The etch step *TiF2 + *O + HF(g) + H2O(g) → *TiF2-F + *O-H + H2O(g), where F is shared with Ti (HF splitting its H-F bond over TiF2 and O, with H2O as the proton's relay) on fluorinated anatase TiO2(101), with 5.2 terminal F and 5.2 bridging F per nm² (1.16 nm² cell) was studied in RPBE//r2SCAN+rVV10 (remark: not checked against measurements; a higher saddle may lie on the way; the product is barely a minimum; the saddle covers only a later part of the step; the saddle covers only part of the step), where its Ea,rev (from the adsorbed products) equals 0.16 eV.
A Zn atom (bonded to 3 O and 1 H; to 4 O without the defect; 1.73 Å from the defect) at an O vacancy holding one H (charge +1; as H on metal; the missing O was bonded to 4 Zn; nearest metals Zn at 1.9 Å, Zn at 2.0 Å, Zn at 2.1 Å, Zn at 2.1 Å and Zn at 3.5 Å) in a-InZnO (In:Zn = 1:5) was studied in r2SCAN meta-GGA (remark: not checked against measurements; a learned potential made the glass; without the cell's charged background, about 0.2 eV higher per unit of positive charge; with the core hole its sign may differ), where its initial-state zinc 1s core-electron binding energy minus its mean value in the film without defects equals 0.86 eV and its initial-state Zn 1s core-level binding energy shift relative to the same atom in the defect-free structure equals 0.97 eV.
an H-occupied O vacancy in amorphous Sn-Zn oxide with Sn:Zn = 2:1 (mean over sites, Fermi level at the conduction band minimum, against ½O2 and ½H2) was studied in r2SCAN meta-GGA (remark: a learned potential made the glass; not checked against measurements; some of its traps are shallow in r2SCAN, and may ionise in a larger cell; at some sites another trap is over 1 eV lower), where its formation energy in charge state -1 equals 4.64 eV.
Within HISS + one-dimensional multiphonon theory with HSE06 coupling, a vacancy of O next to a vacancy of O in monoclinic HfO2 (P21/c) (on the O site with 4 Hf neighbours at a mean 2.20 Å and the O site with 3 Hf neighbours at a mean 2.08 Å, net spin 1 μB at charge +1 and 0 μB at charge 0) (remark: other routes probably dominate; depends on where the coupling is taken; such values missed their lab check badly, and real capture can be far faster) is found to have a direct nonradiative multiphonon electron capture cross section at T = 300 K, initial charge state +1 of 7.7e-18 cm².